Computed values

We ran DFT (r2SCAN) on 4H-Ag in P63/mmc (+2% biaxial strain in the (0001) plane, other dimensions held) (remark: without LO-TO splitting) and found that its top optical phonon is 156 cm⁻¹.
We ran DFT (PBEsol) on Fr₂AuScBr₂Cl₄ in I4/mmm (remark: without LO-TO splitting) and found that its top optical phonon is 310 cm⁻¹.